{"compound": "gaseous SnBrI2⁻", "system": "singlet, anion of: bromodiiodotin", "method": "ωB97X-D3(BJ)", "Sn-Br distance [Å]": 2.594, "Sn-I distance (center to ligand) [Å]": 2.785, "Br-Sn-I angle [degrees]": 97, "I-Sn-I angle [degrees]": 97}
{"compound": "gaseous SnBr2I⁻", "system": "singlet, anion of: dibromoiodotin", "method": "ωB97X-D3(BJ)", "Sn-Br distance (center to ligand) [Å]": 2.596, "Sn-I distance [Å]": 2.788, "Br-Sn-Br angle [degrees]": 97, "smallest Br-Sn-I angle [degrees]": 96, "largest Br-Sn-I angle [degrees]": 97}
{"compound": "gaseous SnBr4", "method": "PBE0-D3(BJ)", "Sn-Br distance (centre to ligand) [Å]": 2.445, "intrinsic atomic orbital charge on the central Sn [e]": 1.03, "Bader charge on the central Sn [e]": 1.76}